DFT results

wurtzite AlN (space group P63mc, No. 186), Sc_Al-V_N, charge +2, spin 1/2, about Cs symmetry, nucleus: Al with 4 N at 1.88 to 1.93 Å, 5.36 Å from the atom with the most spin, mean of 2 alike
functional: PBEsol on HSE06 geometries
quadrupole coupling eQVzz/h of ²⁷Al: 3.62 MHz
net spin on the atom (in its Voronoi cell): 0.005 electrons

alpha-Al2O3 (space group R-3c, No. 167), Rh_Al center, charge -3, spin 1/2, about C1 symmetry, nucleus: Al with 3 O at 1.78 Å, 2.29 Å from the atom with the most spin
functional: DD-PBE0 on HSE06 geometries
remark: this charge is never the stable one
quadrupole coupling eQVzz/h of ²⁷Al: 5.92 MHz
net spin on the atom (in its Voronoi cell): -0.029 electrons